Calculated properties

r2SCAN run on CaIrFeGe₂ (#22) finished: a-axis lattice constant = 5.730 Å, cell parameter along the b axis = 5.732 Å, c = 10.71 Å, D_calc = 8.184 g/cm^3, mean distance to the closest neighbouring atom = 2.595 Å, average distance d_avg from Ca to the 16 nearest atoms = 3.249 Å